First-principles data

## hydrogen interstitial (H_i) in the vicinity of the interface between HfO2/SiO2 and Si0.75Ge0.25(001) coherently strained to silicon, 0.6 Å into the amorphous SiO2 from interface 4, the lower (001) face of Si0.75Ge0.25 against SiO2, bonded to 2 Si at charge +1, bonded to 1 Si at charge -1
TASK results
remark: one site in one model; a lower state of another sort isn't counted; its depth differs with its charge; the same calculation in HSE06 missed its lab check
Fermi level position above the Si0.75Ge0.25 VBM where the stable charge state changes between 0 and -1: 0.78 eV

## an O vacancy near the interface of SiO2 on Si0.75Ge0.25(001) strained to Si, 4.5 Å into the amorphous SiO2 from interface 2, at a site bonded to 2 Si
HISS results
remark: one site in one model; one charge is only metastable; the same calculation in HSE06 missed its lab check
Fermi level position above the Si0.75Ge0.25 VBM where the stable charge state changes between +1 and 0: -1.91 eV

## vacant Si site near the interface between a pseudomorphic Si0.75Ge0.25 layer and its Si(001) substrate, 2.0 Å into the Si from interface 1, Si coordination 4
TASK results
remark: one site in one model; a nearby site is lower; a lower state of another sort isn't counted; the same calculation in HSE06 missed its lab check
Fermi level position above the Si0.75Ge0.25 VBM where the stable charge state changes between 0 and -1: 0.35 eV
Fermi level position above the Si0.75Ge0.25 VBM where the stable charge state changes between -1 and -2: 0.40 eV